Computed values

Bi2 In2 Sn1 (space group C2/m), Cd at the In position (2-fold site), 1 in 12 by BEEF-vdW (remark: doubtful: it includes the strain energy of another functional's geometry) → ΔE_sub 0.07 eV